DFT results

## Cs<sub>3</sub>PS<sub>3</sub> (space group R3m), ε_[1-100] = +0.75%, uniaxial
BLYP results
remark: doubtful: it relaxed to a cell whose proportions differ from the given one's by over 8%
volume: 40.4 Å³/atom

## Ruddlesden–Popper Sr<sub>4</sub>Ti<sub>3</sub>O<sub>10</sub>, under biaxial strain of +1.6% in the (110) plane, other dimensions fixed
r²SCAN results
average distance from each atom to its closest neighbor: 2.131 Å
shortest center-to-vertex distance in the O coordination polyhedron: 1.959 Å
maximum first-shell bond length around oxygen: 2.018 Å

## TeAsCl (space group P3m1)
BEEF-vdW results
min. optical phonon freq. at Γ (imag. as negative): 81.13 1/cm

## Zr<sub>4</sub>AgAl<sub>3</sub> intermetallic (space group Pmmm)
PET-OMAD-S (machine-learned potential) results
shear modulus (VRH average): 45.53 GPa
VRH-averaged elastic modulus E: 119.6 GPa
VRH Poisson's ratio: 0.313
longitudinal acoustic velocity (polycrystalline average): 5.244 km/s
polycrystalline shear wave velocity: 2.734 km/s
elastic Debye temperature θ<sub>D</sub>: 342.1 K

## Ba2IrCu (space group R3m), at 2 GPa
r²SCAN results
remark: doubtful
avg. Fermi velocity v<sub>F</sub>: 2.947 10⁵ m/s

## LuZnPO (space group R-3m)
HSE06 results
calculated E<sub>g</sub> (direct): 1.829 eV

## silver copper gallium fluoride (Ag<sub>2</sub>CuGaF<sub>6</sub>) (space group C2/m)
B1WC results
calculated energy gap: 2.60 eV

## ScAlPAs (space group R3m), (11-20) in-plane biaxial strain of -1%
PET-MAD-S 1.6 (machine-learned potential) results
energy relative to the unstrained structure: 1.787 meV per atom
average of the two in-plane principal stresses (tension taken as positive): -1.138 GPa

## vanadium chromium carbide (VCrC) (space group P3m1)
HSE12 results
volume: 9.8 Å³/atom

## diantimony pentoxide (space group Fdd2), (001) in-plane biaxial strain of +2%
r²SCAN results
min. optical phonon freq. at Γ (imag. as negative): 91.39 1/cm
relative permittivity ε<sub>r</sub> (electronic contribution, averaged over directions): 4.063
orientationally averaged refractive index in the long-wavelength limit: 2.016
measured: unstrained Sb2O5 (phase not stated): refractive index 2 (mean index)

## L12 CrPt<sub>3</sub> (space group Pm-3m), (110) in-plane biaxial strain of +0.75%
PET-OMat-S (machine-learned potential) results
min. optical phonon freq. at Γ (imag. as negative): 107.3 1/cm

## tungstic oxide (space group P-42<sub>1</sub>m), under biaxial strain of -2.25% in the (100) plane, other dimensions fixed
r²SCAN results
remark: doubtful: the cells may differ in a second way, such as a distortion that only some of them made, so their differences needn't come from the stated change
energy relative to the unstrained structure: 15.28 meV per atom